Calculated properties

formula & case & theory & shortest distance from the molecule's C to the surface's Ru [Å] & minimum adsorbate–surface Ru–Ru distance [Å] & Ru height of the precursor above the pristine layer's top heavy atom [Å] & sum of the Bader net atomic charges over the adsorbed molecule [e] \\
\hline
bare Ru(0001) & bis(ethylcyclopentadienyl)ruthenium adsorbed on a full inhibitor layer of (3-aminopropyl)triethoxysilane (bound by APTES → SiC9H22NO3* + ½ H2; 1.3 per nm²), less one molecule per cell,, 1.57 nm² cell & r2SCAN+rVV10 & 2.17 & 2.48 & -4.2 & -0.65 \\